Computed values

Within optPBE-vdW, a (1 0 0)-oriented Zr3SiO surface (space group Cmcm) (7.0 Å thick film) is found to have an electronic DOS in a window of about ±0.2 eV centered on the Fermi energy of 0.769 states/eV per atom. Within DFT (PBEsol), a neutral Fe-on-Sc antisite (FeSc) in Sc2Fe3Ir (space group R-3m) (relative to the pure elements, supercell of 24 atoms) is found to have a formation energy E_f of 1.83 eV. Within DFT-LDA, Co2PdNi (space group P-6m2) (remark: doubtful: it includes the strain energy of another functional's geometry) is found to have a ΔH_f of 0.13 eV atom⁻¹. Within r²SCAN+SOC, a (1 0 0)-oriented HfCu2Si2 surface (space group I4/mmm) (3.7 Å thick film) is found to have a specific surface energy of 1.90 J/m^2. a (1 0 0)-oriented Zr5Cu2Al surface (space group I4/mmm) (4.3 Å thick film) was studied in DFT (PBEsol), where its electronic DOS in a window of about ±0.2 eV centered on the Fermi energy equals 1.122 states/eV per atom. Within SevenNet-0 (machine-learned potential), substitutional Ir on the Si site (IrSi) in thortveitite (Sc2Si2O7) (space group C2/m) (1-in-8 replacement) is found to have an energy of substitution of 7.78 eV. A neutral Se interstitial in PtSSe (space group P3m1) (36-atom cell) was studied in GFN1-xTB (tight binding), where its electronic DOS in a window of about ±0.4 eV centered on the Fermi energy equals 0.248 states/eV per atom. Within r²SCAN+SOC, Ti2TaSb (space group P42/mmc) is found to have an electronic DOS in a window of about ±0.4 eV centered on the Fermi energy of 1.203 states/eV per atom. Within hybrid DFT (HSE06), a (10-11)-oriented SnSb3 surface (space group R-3m) (12.3 Å thick film) (remark: doubtful) is found to have an electronic DOS in a window of about ±0.2 eV centered on the Fermi energy of 0.287 states/eV per atom. Within DFT (r2SCAN), Hf2N (space group P-3m1) is found to have a bulk elastic modulus of 190 GPa. Within DFT (r2SCAN), a neutral vacancy on the Sn sublattice (VSn) in Sc6Sn2O (space group Fm-3m) (36-site supercell) is found to have an electronic DOS in a window of about ±0.4 eV centered on the Fermi energy of 1.111 states/eV per atom. Pd substituting for Ni in FeNiAu2 (space group P4mm) (1 in 8) was studied in SevenNet-0 (machine-learned potential) (remark: doubtful: it relaxed to a cell whose proportions differ from the given one's by over 8%), where its energy of substitution equals 0.12 eV. a (0 1 0)-oriented Hf6In5Sb surface (space group Cmmm) (6.6 Å thick film) was studied in hybrid DFT (HSE06), where its electronic DOS in a window of about ±0.2 eV centered on the Fermi energy equals 0.700 states/eV per atom. a (0 0 1)-oriented Y2PbTe4 surface (space group C2/m) (20.4 Å thick film) was studied in DFT-LDA, where its CBM depth below vacuum equals 5.16 eV. Within DFT (PBEsol), Mg2Sc3Ag3 (space group C2/m) (remark: doubtful: it relaxed to a cell whose proportions differ from the given one's by over 8%) is found to have an electronic DOS in a window of about ±0.4 eV centered on the Fermi energy of 0.888 states/eV per atom. A two-dimensional (2D) nanosheet of PdGeSe4 (space group P2/m) (1L nanosheet) was studied in rVV10, where its ΔH_f equals -0.08 eV atom⁻¹. A (110) film of ErZn (about 7 Å thick) was studied in DFT (PBEsol), where its lattice constant a equals 3.506 Å, its b equals 4.958 Å, its mean nearest-neighbor separation equals 2.990 Å and its distance between the outermost atomic planes equals 4.967 Å. Within PET-OMat-S (machine-learned potential), I substituting for Se (site 2 of 2) in ZnIn2S2Se2 (space group P1) (1 in 10) is found to have an energy of substitution of 0.40 eV. Substitutional Mo on the Bi site (MoBi) (site 2 of 2) in β-BiTaO4 (1-in-4 replacement) was studied in DFT (PBEsol), where its energy of substitution equals 1.11 eV. The (110) surface of CdCN2 (space group I-42d) (3.4 Å film) was studied in DFT (PBEsol), where its calculated lowest direct band-gap energy E_dir equals 3.166 eV. Within DFT (PBEsol), the (100) surface of LaY2In (space group I-4m2) (4.8 Å film) is found to have a specific surface energy of 0.91 J/m^2. Within DFT (r2SCAN), substitutional W on the Ti site (WTi) in HfGa2-type TiAl2 (1-in-8 replacement) is found to have an energy of substitution of 1.40 eV. Al2GaS3 (space group C2/m) was studied in rev-vdW-DF2 (remark: doubtful), where its CBM effective mass equals 0.70 m0. Within DFT (r2SCAN), a (10-10)-oriented YPt2Sn surface (space group P63/mmc) (7.8 Å thick film) is found to have an electronic DOS in a window of about ±0.2 eV centered on the Fermi energy of 0.672 states/eV per atom.